Y-Cu-Ga compound YCu₂Ga₂ [P4/nmm] | PBEsol | mean atomic volume: 16.6 A^3/atom
radium zirconium oxide (Ra₂ZrO₄) [I4/mmm], (001)-oriented surface, 13.8 Å thin film | HISS | ionization potential (IP): 4.74 eV
Sr2CaPt7Al2 [R-3m] | PBEsol | electronic density of states near the Fermi level (within about 0.4 eV): 0.404 states/eV per atom | shear modulus (VRH average): 60.52 GPa | Young's modulus (Voigt–Reuss–Hill average): 157.9 GPa | C11: 224.9 GPa | C12: 87.39 GPa | C13: 88.64 GPa
molybdenum ruthenium selenide (Mo₂RuSe₄) [P1̄] | HSE06 | calculated largest spacing between adjacent energy levels near the Fermi level: 0.952 eV | calculated HOMO-LUMO gap: 0.952 eV [expt.: Mo2RuSe4 (Chevrel phase, R-3): band gap = 1.3 eV]